DFT results

When ErNiB4 (erbium nickel boride) (I4/mmm, tetragonal) is calculated with DFT-r2SCAN, the plasma energy is 2.82 eV, the RMS Fermi velocity is 3.33 ×10⁵ m/s, the bulk resistivity × electron mean free path is 22.4 ×10⁻¹⁶ Ω m², the minimum plasma frequency is 2.79 eV, the ħω_p (max) is 2.88 eV and the product of resistivity and electron mean free path along the most favourable axis is 21.6 ×10⁻¹⁶ Ω m².

When Fe3Mo5N8 (iron molybdenum nitride) (C2/m, monoclinic) is calculated with DFT-r2SCAN, the ΔHf is -0.43 eV atom⁻¹.

When intermetallic Ca3Ni3Zn (Cmcm, orthorhombic) is calculated with DFT-r2SCAN, the plasma energy is 3.19 eV, the RMS Fermi velocity is 3.87 ×10⁵ m/s, the bulk resistivity × electron mean free path is 20.1 ×10⁻¹⁶ Ω m², the minimum plasma frequency is 3.01 eV, the ħω_p (max) is 3.46 eV and the product of resistivity and electron mean free path along the most favourable axis is 17.9 ×10⁻¹⁶ Ω m².

When NaHg2UCl6 (Fm-3m) is calculated with r2SCAN+U shifted to the HSE06 gap, the long-wavelength limit of the optical refractive index n∞ is 1.97, the ion-clamped dielectric constant is 3.89, the n at 589 nm is 1.90, the direct optical absorption onset E_onset at 1 μm⁻¹ is 1.38 eV, the computed offset of the absorption onset above the band gap is 0.09 eV and the direct optical absorption onset E_onset at 10 μm⁻¹ is 3.36 eV.

We ran DFT-r2SCAN on FeIrSi (iron iridium silicide) (Pnma, orthorhombic) and found that its iron 3d occupation number per atom is 6.7, its band center ε_3d − EF of occupied Fe states is -3.09 eV, its iridium 5d occupation number per atom is 8.1, its band center ε_5d − EF of occupied Ir states is -3.94 eV, its silicon 3p occupation number per atom is 2.9 and its band center ε_3p − EF of occupied Si states is -5.37 eV.

We ran r2SCAN+U on CrP2O7 (P-1, triclinic) and found that its hole effective mass along a is 2.8 m0.

When TlInMo2O8 (thallium indium molybdenum oxide) (Pnma, orthorhombic) is calculated with DFT-r2SCAN, the electron effective mass along [010] is 1.6 m0, the conduction-band effective mass along a is 9.4 m0 and the electron effective mass along c is 22 m0.

When TaV3Ga2C2 (tantalum vanadium gallium carbide) (P3m1, trigonal) is calculated with DFT-r2SCAN, the mean interband ε″ (800–2500 nm) is 26.